Computed values

r²SCAN gives monoclinic CoPt2 (space group Cm) a plasma frequency of 5.63 eV, a rms Fermi velocity of 4.90 ×10⁵ m/s, a resistivity times mean free path of 9.35 ×10⁻¹⁶ Ω m², a lowest plasma frequency of 4.26 eV, a highest plasma frequency of 6.81 eV and a resistivity times mean free path along best axis of 5.91 ×10⁻¹⁶ Ω m². r²SCAN gives rhombohedral Mg7Pd (space group R-3m) a plasma frequency of 6.20 eV, a rms Fermi velocity of 9.97 ×10⁵ m/s, a resistivity times mean free path of 13.4 ×10⁻¹⁶ Ω m², a lowest plasma frequency of 5.79 eV, a highest plasma frequency of 6.39 eV and a resistivity times mean free path along best axis of 12.7 ×10⁻¹⁶ Ω m².